Calculated properties

- A15 Mo$_{3}$Ge, tungsten incorporated on the molybdenum sublattice, 8.33% W: PBEsol+DMFT largest paramagnetic-state d-shell local moment at long times 0.078 μ_B, maximum equal-time d-shell moment 1.750 μ_B
- cubic VAl$_{12}$ in Im$\bar{3}$, gallium incorporated on the aluminum sublattice, 1 in 24: PBEsol density of states N(E) averaged over approximately E$_{F}$ ± 0.4 eV 0.537 states/eV per atom
- Ta4MnSi in P4/mcc, (101) surface, 3.9 Å film: r2SCAN average nearest-neighbor distance ⟨d$_{NN}$⟩ 2.467 angstrom, film thickness (nucleus to nucleus) 3.006 angstrom, minimum nearest-neighbour distance 2.252 angstrom
- trigonal HfZrBiSb in P$\bar{3}$m1: PET-OMAD-S (machine-learned potential) (remark: without LO-TO splitting) top zone-centre optical mode 226 cm-1
- monoclinic CaBiS$_{2}$Br in C2/m, (100) facet, 13.2 Å film: HSE12s electron affinity χ 4.13 eV
- tetragonal AgSn$_{5}$Sb$_{4}$ in I4/mmm, (100) facet, 12.0 Å film: PBEsol surface energy per unit area 0.30 J/m2
- orthorhombic Ir$_{4}$Pb$_{3}$Ge in Pmm2: r2SCAN ΔE$_{f}$ 0.10 eV per atom
- ZrAuGa in P63mc, (11-20) surface, 4.4 Å film: HSE06 (remark: doubtful: it includes the strain energy of another functional's geometry) surface energy per unit area 1.60 J/m2
- Rb4IrO4 in C2/m, (010) surface, 6.5 Å film: HSE03 calculated energy band gap 1.28 eV
- triclinic TiMo$_{2}$NbC$_{4}$ in P$\bar{1}$, neutral niobium vacancy, 32-atom cell: PBEsol density of states N(E) averaged over approximately E$_{F}$ ± 0.4 eV 0.347 states/eV per atom
- Sr3CaO4 in Cmmm, P substituting for O (next to 2 Ca and 4 Sr), 1 in 16: HSE06 energy of substitution 6.23 eV
- monoclinic Ir$_{2}$Ni$_{8}$Zn in C2/m, platinum incorporated on the iridium sublattice, 1 in 6: r2SCAN energy of substitution -0.07 eV
- tetragonal Zr$_{4}$Nb$_{4}$Ni in I4/mmm: PET-OMat-S (machine-learned potential) polycrystalline shear modulus in the Voigt-Reuss-Hill approximation 9.10 GPa, Young's modulus E in the Hill approximation 26.60 GPa, c$_{11}$ 151.3 GPa, c$_{12}$ 105.5 GPa, c$_{13}$ 103.3 GPa, c$_{33}$ 128.7 GPa
- Sn3GeSSe7 in P3m1, Br substituting for Se (site 6 of 7), 1 in 21: rVV10 calculated HOMO-LUMO energy gap ΔE$_{HL}$ 0.000 eV
- trigonal LuPdAl in P31m: v2-sregTM density of states N(E) averaged over approximately E$_{F}$ ± 0.4 eV 0.617 states/eV per atom
- AlCu in P21/m, (010) surface, 8.0 Å film: MS-PBEl (remark: doubtful: it includes the strain energy of another functional's geometry) surface energy per unit area 1.42 J/m2